Computed values

When S replacing O near the interface of amorphous SiO₂ on a single MoS₂ layer (3.2 Å into the amorphous SiO2 from interface 2, at a site bonded to 2 Si) is calculated with HISS (remark: one site in one model; shallow levels aren't counted), the thermodynamically stable charge state over the entire 1L-MoS₂ band gap is 0.00 e.
We ran r2SCAN+rVV10 on an O dangling bond (backed by two Hf) with F in place of the O near the interface of amorphous HfO2 on monolayer MoS2 (1.2 Å into the amorphous HfO2 from interface 2) (remark: one site in one model; shallow levels aren't counted) and found that its thermodynamically stable charge state over the entire 1L-MoS₂ band gap is 0.00 e.
We ran HISS on S on O's site near the interface of amorphous Al2O3 on monolayer MoS2 (1.4 Å into the amorphous Al2O3 from interface 1, at a site bonded to 3 Al) (remark: one site in one model; shallow levels aren't counted) and found that its thermodynamically stable charge state over the entire 1L-MoS₂ band gap is 0.00 e.